First-principles data

CoPtAl (P3m1) | PET-OMat-S (machine-learned potential) | elastic constant C44 65.83 GPa | Poisson's ratio (Hill average) 0.313 | longitudinal speed of sound in a polycrystal 4.733 km/s | transverse speed of sound in a polycrystal 2.471 km/s | elastic Debye temperature 345.0 K
Sc3V3N8 (P-6) | PET-OMat-S (machine-learned potential) | elastic constant C44 25.01 GPa
simple cubic Ge (Pm$\bar{3}$m) | vdW-DF-cx | elastic constant C44 10.63 GPa | Poisson's ratio (Hill average) 0.345 | longitudinal speed of sound in a polycrystal 4.025 km/s | transverse speed of sound in a polycrystal 1.956 km/s | elastic Debye temperature 240.1 K [measured: Ge (Fd-3m): Poisson's ratio 0.279, longitudinal speed of sound 5400 m/s, or 5.4 km/s (low frequency), Debye temperature 375 K (0 K, from elastic constants); Ge (cubic, Fd-3m): transverse speed of sound 3.207 km/s (0 K)]
V$_2$WTa$_2$C$_5$ (R$\bar{3}$m) | MACE-MPA-0 (machine-learned potential) | elastic constant C44 207.6 GPa | Poisson's ratio (Hill average) 0.289 | longitudinal speed of sound in a polycrystal 7.035 km/s | transverse speed of sound in a polycrystal 3.829 km/s | elastic Debye temperature 586.8 K
RbBa2PCl2 (P-6m2) | PET-OMat-S (machine-learned potential) | elastic constant C44 7.96 GPa
ZrMoN2 (R-3m) | PET-OMat-S (machine-learned potential) | elastic constant C44 185.7 GPa | Poisson's ratio (Hill average) 0.381 | longitudinal speed of sound in a polycrystal 6.902 km/s | transverse speed of sound in a polycrystal 3.030 km/s | elastic Debye temperature 457.6 K
Ti$_3$C$_2$F (P$\bar{4}$m2) | PET-OMat-S (machine-learned potential) | elastic constant C44 27.17 GPa
purple plague (AuAl$_2$) (Fm$\bar{3}$m) | PBE | elastic constant C44 49.51 GPa | Drude plasma energy (mean over directions) 7.589 eV | resistivity times mean free path, ρλ (mean over directions) 10.22 10⁻¹⁶ Ω m² | Poisson's ratio (Hill average) 0.338 | longitudinal speed of sound in a polycrystal 4.564 km/s | transverse speed of sound in a polycrystal 2.260 km/s
GaIn2N3 (P-3m1) | PET-OMAD-S (machine-learned potential) | elastic constant C44 96.76 GPa | Poisson's ratio (Hill average) 0.285 | longitudinal speed of sound in a polycrystal 6.081 km/s | transverse speed of sound in a polycrystal 3.335 km/s | elastic Debye temperature 490.0 K
rock-salt YTe | PBE | elastic constant C44 7.29 GPa
rock-salt InSb | LDA | elastic constant C44 7.41 GPa
TiNb2N3 (I4/mmm) | PET-OMat-S (machine-learned potential) | elastic constant C44 60.35 GPa | Poisson's ratio (Hill average) 0.327 | longitudinal speed of sound in a polycrystal 7.714 km/s | transverse speed of sound in a polycrystal 3.910 km/s | elastic Debye temperature 593.4 K
Ba$_3$TaHf$_2$O$_9$ (P4/mmm) | SevenNet-0 (machine-learned potential) | elastic constant C44 74.65 GPa
Pb$_2$Cd$_2$SnS$_5$ (R3m) | PET-OMAD-S (machine-learned potential) | elastic constant C44 36.14 GPa | Poisson's ratio (Hill average) 0.321 | longitudinal speed of sound in a polycrystal 3.792 km/s | transverse speed of sound in a polycrystal 1.948 km/s | elastic Debye temperature 229.3 K
Cd$_2$HgTe$_3$ (I$\bar{4}$m2) | PET-OMat-S+D3(BJ) (machine-learned potential) | elastic constant C44 15.68 GPa | Poisson's ratio (Hill average) 0.378 | longitudinal speed of sound in a polycrystal 2.829 km/s | transverse speed of sound in a polycrystal 1.251 km/s | elastic Debye temperature 128.7 K
ordered Hg$_{0.5}$Cd$_{0.5}$Se (P6$_3$mc) | PBEsol | elastic constant C44 12.08 GPa | Poisson's ratio (Hill average) 0.373 | longitudinal speed of sound in a polycrystal 3.219 km/s | transverse speed of sound in a polycrystal 1.448 km/s | elastic Debye temperature 158.9 K
Al$_3$NP$_2$ (P3m1) | PBE | elastic constant C44 44.33 GPa | Poisson's ratio (Hill average) 0.287 | Vickers hardness (empirical estimate) 7.299 GPa | longitudinal speed of sound in a polycrystal 8.004 km/s | transverse speed of sound in a polycrystal 4.373 km/s | elastic Debye temperature 562.7 K
ordered W$_{0.5}$Mo$_{0.5}$O$_2$ (P$\bar{4}$2$_1$m) | PET-MAD-S 1.6 (machine-learned potential) | elastic constant C44 125.5 GPa | Poisson's ratio (Hill average) 0.279
GaBP$_2$ (P3m1) | PBEsol | elastic constant C44 62.28 GPa | Poisson's ratio (Hill average) 0.228 | Vickers hardness (empirical estimate) 11.08 GPa | longitudinal speed of sound in a polycrystal 7.399 km/s | transverse speed of sound in a polycrystal 4.394 km/s | elastic Debye temperature 580.1 K
Ga$_2$AlPAs$_2$ (I$\bar{4}$m2) | GFN1-xTB (tight binding) | elastic constant C44 40.11 GPa
chalcopyrite LiInS$_2$ (I$\bar{4}$2d) | PET-OMat-S+D3(BJ) (machine-learned potential) | elastic constant C44 25.83 GPa | Poisson's ratio (Hill average) 0.323 | longitudinal speed of sound in a polycrystal 4.302 km/s | transverse speed of sound in a polycrystal 2.201 km/s | elastic Debye temperature 261.4 K
Nb$_4$RuAlC$_2$ (P$\bar{3}$m1) | PET-OMAD-S (machine-learned potential) | elastic constant C44 69.82 GPa | Poisson's ratio (Hill average) 0.294 | longitudinal speed of sound in a polycrystal 6.424 km/s | transverse speed of sound in a polycrystal 3.468 km/s | elastic Debye temperature 479.0 K
ordered InSe$_{0.5}$S$_{0.5}$ (P$\bar{6}$m2) | SevenNet-l3i5+D3(BJ) (machine-learned potential) | elastic constant C44 7.57 GPa | Poisson's ratio (Hill average) 0.334
Pd$_2$Cu$_2$InGa (P$\bar{6}$m2) | MACE-MPA-0 (machine-learned potential) | elastic constant C44 19.40 GPa
B1 HfN | AM05 | elastic constant C44 125.5 GPa | Poisson's ratio (Hill average) 0.253 | longitudinal speed of sound in a polycrystal 6.067 km/s | transverse speed of sound in a polycrystal 3.489 km/s | elastic Debye temperature 513.1 K [measured: C44 150 GPa (rock salt), Poisson's ratio 0.25 (cubic), Debye temperature 421 K (B1, calorimetric, computed per mole of metal atoms only, low-temperature specific heat)]
InAlO$_3$ (R3m) | SevenNet-l3i5+D3(BJ) (machine-learned potential) | elastic constant C44 98.81 GPa | Poisson's ratio (Hill average) 0.306 | longitudinal speed of sound in a polycrystal 7.194 km/s | transverse speed of sound in a polycrystal 3.802 km/s | elastic Debye temperature 567.7 K
Ni2CoInSb (P3m1) | MACE-MPA-0 (machine-learned potential) | elastic constant C44 52.74 GPa | Poisson's ratio (Hill average) 0.310 | longitudinal speed of sound in a polycrystal 4.623 km/s | transverse speed of sound in a polycrystal 2.426 km/s | elastic Debye temperature 322.4 K
Sc2PBr3 (P4/mmm) | MACE-MPA-0 (machine-learned potential) | elastic constant C44 19.49 GPa | Poisson's ratio (Hill average) 0.247 | longitudinal speed of sound in a polycrystal 4.925 km/s | transverse speed of sound in a polycrystal 2.856 km/s | elastic Debye temperature 320.2 K
LiAlTe$_2$ (R$\bar{3}$m) | PET-OMat-S (machine-learned potential) | elastic constant C44 14.93 GPa | Poisson's ratio (Hill average) 0.254 | longitudinal speed of sound in a polycrystal 3.567 km/s | transverse speed of sound in a polycrystal 2.050 km/s | elastic Debye temperature 232.5 K
Al$_7$PAs$_6$ (R3m) | SevenNet-0 (machine-learned potential) | elastic constant C44 32.00 GPa
Li$_2$TaSbO$_6$ (R$\bar{3}$) | MACE-MPA-0 (machine-learned potential) | elastic constant C44 112.1 GPa | Poisson's ratio (Hill average) 0.216 | longitudinal speed of sound in a polycrystal 6.482 km/s | transverse speed of sound in a polycrystal 3.903 km/s | elastic Debye temperature 579.4 K
Sr3VMnO8 (R3m) | PET-OMat-S (machine-learned potential) | elastic constant C44 26.45 GPa | Poisson's ratio (Hill average) 0.323 | longitudinal speed of sound in a polycrystal 5.195 km/s | transverse speed of sound in a polycrystal 2.657 km/s | elastic Debye temperature 363.6 K